Simulation summary

| Formula | Space group | Case | Theory | d_NN(He), bulk, q = 0 [Å] | q_Löwdin(He), bulk, defect charge 0 [e] | Relaxation volume in the bulk, charge state 0 [Å³] |
|---|---|---|---|---|---|---|
| SiC | P63mc | interstitial He at the Si core of the basal 90° Shockley partial, 4H polytype, Burgers vector 1/3⟨1-100⟩, line along ⟨11-20⟩, glide plane (0001), core structure: glide set, with the double-period reconstruction, one defect per 12.3 Å of line | r²SCAN | 2.01 | 0.11 | 3.5 |